Simulation summary

r²SCAN gives Ag₂HgSnTe₂S₂(100) surface (C2, no. 5) an ionization potential of 5.10 eV.
r²SCAN predicts that the (001) surface of CsMg4P3 (P4/mmm) has an ionization potential of 2.54 eV.
r²SCAN gives AlSb₃O₆(010) surface (Cmc2₁, no. 36) an ionization potential of 6.37 eV.
r²SCAN predicts that the (010) surface of Cs6Ni5F16 (Cmce) has an ionization potential of 4.50 eV.
r²SCAN predicts that SrGa₂As₂O₇(0001) surface (R32, no. 155) has an ionization potential of 4.46 eV.
r2SCAN+rVV10 predicts that the (101) surface of SnBr2 (Pnma) has an ionization potential of 6.39 eV.
r²SCAN predicts that the (101) face of BaCaGe (barium calcium germanide) (Pnma, no. 62) has an ionization potential of 2.33 eV.
r²SCAN gives SnSi₃O₈(202̄1) surface (P3₂21, no. 154) an ionization potential of 7.52 eV.
r²SCAN gives the (111) face of LaAuO₃ (lanthanum gold oxide) (C2/m, no. 12) an ionization potential of 5.76 eV.
r²SCAN predicts that LaTaON₂(110) surface (Fmmm, no. 69) has an ionization potential of 4.82 eV.
r²SCAN gives ZrOTe(001) surface (P4/nmm, no. 129) an ionization potential of 5.47 eV.
r²SCAN gives the (101) face of Zn₂SnS₄ (zinc tin sulfide) (I4̄2m, no. 121) an ionization potential of 6.60 eV.
r²SCAN gives the (100) surface of CaPo (Fm-3m) an ionization potential of 4.67 eV.
r2SCAN+U predicts that spinel MgCo₂O₄(100) surface (NM calculation) has an ionization potential of 5.62 eV.
r²SCAN gives the (10-10) surface of wurtzite LiBr (P63mc) an ionization potential of 7.38 eV.
r²SCAN predicts that the (101̄2) face of AgScSe₂ (silver scandium selenide) (P3̄m1, no. 164) has an ionization potential of 5.72 eV.
r²SCAN gives the (010) surface of Mg3ZnS4 (Pmn21) an ionization potential of 6.63 eV.
r2SCAN+rVV10 gives the (0001) surface of CsSc(SO4)2 (P-3m1) an ionization potential of 5.82 eV.
r2SCAN+rVV10 gives Te₄O₉(0001) surface (R3̄, no. 148) an ionization potential of 6.93 eV.
r2SCAN+rVV10 predicts that Sn₂P₂Se₆(010) surface (Pc, no. 7) has an ionization potential of 5.73 eV.
r²SCAN gives the (010) surface of Hg5O4Br2 (Ibam) an ionization potential of 6.20 eV.
r2SCAN+rVV10 gives the (001) face of Pb₃Tb₁₄Se₂₄ (lead terbium selenide) (C2, no. 5) (remark: 4f levels left out) an ionization potential of 5.33 eV.
r²SCAN gives the (001) face of Ba₂Si (barium silicide) (Pnma, no. 62) an ionization potential of 1.97 eV.
r²SCAN predicts that the (100) surface of K2CdO2 (Pbcn) has an ionization potential of 2.98 eV.
r2SCAN+rVV10 predicts that CIF₃(001) surface (Cmce, no. 64) has an ionization potential of 6.88 eV.
r2SCAN+rVV10 gives the (010) face of PbZrO₄ (lead zirconium oxide) (P2/c, no. 13) an ionization potential of 7.29 eV.
r2SCAN+rVV10 predicts that the (101̄4) face of CsHoTe₂ (cesium holmium telluride) (R3̄m, no. 166) (remark: 4f levels left out) has an ionization potential of 4.43 eV.
r²SCAN gives the (100) face of Zn₂BeO₃ (zinc beryllium oxide) (Imm2, no. 44) an ionization potential of 6.28 eV.
r²SCAN predicts that the (100) face of Cd₃Zr₂O₇ (cadmium zirconium oxide) (Cmc2₁, no. 36) has an ionization potential of 5.95 eV.
r²SCAN gives the (001) surface of KSH (P21/m) an ionization potential of 4.78 eV.
r²SCAN gives the (010) surface of Mg2Ta2O7 (C2/m) an ionization potential of 7.39 eV.
r²SCAN gives CaLaMgTaO₆(001) surface (P2₁, no. 4) an ionization potential of 4.48 eV.